{"formula": "lanthanum platinum antimonide La₂PtSb₂", "sg": "P6₃/mmc", "xc": "GGA-PBEsol", "heat of formation [eV/atom]": -1.20}